hydroxylated monoclinic HfO2(-111), with 2.3 terminal OH, 2.3 bridging OH and 2.3 H2O per nm², F atom (no bond to the surface; accepting an H bond from O) of reacted NF3 (split into FNO (with O from the slab, with no bond to the surface) and 2 × F (on Hf)), coverage 0.76 per nm² by r²SCAN ΔSCF on r²SCAN+rVV10 geometries (remark: not checked against measurements; other products may be lower) => initial-state contribution to the F 1s core-level shift relative to F bonded to N in gas-phase NF$_3$ -3.48 eV
Al$_2$O$_3$ (amorphous, bare surface), F atom (in F5W; bonded to W, and to Al of the surface; F-W 2.00 Å, F-surface Al 1.99 Å) of reacted WF6 (split into F5W (on Al and O) and F (on Al)), coverage 0.90 per nm² by r²SCAN ΔSCF on r²SCAN+rVV10 geometries (remark: not checked against measurements; one small patch, and a learned potential made the glass; other products may be lower) => initial-state contribution to the F 1s core-level shift relative to F bonded to W in gas-phase WF$_6$ -0.97 eV
clean (110) surface of In$_{0.5}$Ga$_{0.5}$As, F atom (in F3S, which has no bond to the surface; bonded to S; F-S 1.57 Å; one of 2 alike) of reacted SF6 (split into F3S (with no bond to the surface), F (on In), F (on As) and F (on Ga)), coverage 0.69 per nm² by r²SCAN ΔSCF on r²SCAN+rVV10 geometries (remark: not checked against measurements; the alloy is an ordered stand-in; other products may be lower) => initial-state contribution to the F 1s core-level shift relative to F bonded to S in gas-phase SF$_6$ 0.61 eV